Crystal, Space group, Case, Functional, Remark, Result, observed
La3LuO4Cl4, I4mm, -, vdW-DF-C09, doubtful, hole mass (harmonic mean over directions) 0.994 m_e, -
Mo4Se3Te5, Pm, -3% biaxial strain in the (001) plane, DFT-LDA, doubtful, hole mass (harmonic mean over directions) 0.773 m_e, -
SiC, P-6m2, "+3.6% biaxial strain in the (0001) plane, other dimensions held", GFN1-xTB (tight binding), doubtful, hole mass (harmonic mean over directions) 1.788 m_e, "unstrained SiC (6H, P63mc): hole mass = 1 m_e (single overall value)"
ZrSnS2Se2, P3m1, +2% uniaxial strain along [1-100], LDA (VWN), -, hole mass (harmonic mean over directions) 0.497 m_e, -
ZnSn2CdO4, Cm, on the lattice of ZnSn2GeO4, GGA-PBEsol, doubtful, hole mass (harmonic mean over directions) 0.548 m_e, -
Pb2CdWO6, Imm2, -, GGA-PBEsol, doubtful, hole mass (harmonic mean over directions) 1.452 m_e, -
HfTi2SiO8, Pm, -, GGA-PBEsol, -, hole mass (harmonic mean over directions) 1.839 m_e, -
KBiHf2O6, Pmm2, "+3% uniaxial strain along [100], other dimensions held", GGA-PBE, doubtful, hole mass (harmonic mean over directions) 1.711 m_e, -
In3GaTeSe3, P3m1, -, r2SCAN+rVV10, -, hole mass (harmonic mean over directions) 0.169 m_e, -
MoSeTe, Pm, +1.6% biaxial strain in the (001) plane, rev-vdW-DF2, -, "hole mass (harmonic mean over directions) 1.307 m_e; energy relative to the unstrained cell 6.030 meV/atom; mean in-plane stress, positive in tension 2.659 GPa", -
CdAl4O7, C2/c, -, GGA-PBEsol, doubtful, hole mass (harmonic mean over directions) 1.534 m_e, -
MgMnSeTe, Pmm2, -, GGA-PBEsol, not the ground state, hole mass (harmonic mean over directions) 0.334 m_e; shear modulus (Hill average) 12.30 GPa; Young's modulus (Hill average) 33.85 GPa; largest spin moment on one atom 4.167 μB; Poisson's ratio (Hill average) 0.376; longitudinal speed of sound in a polycrystal 3.848 km/s, -